Calculations on S on O's site near the interface of amorphous HfO2 on monolayer MoS2 (1.2 Å into the amorphous HfO2 from interface 1, at a site bonded to 3 Hf) with HSE06+D3(BJ) (remark: one site in one model; this method missed its lab check) yield an isotropic part of the 33S hyperfine tensor at the atom with the largest spin, charge state +5 of 58.5 MHz.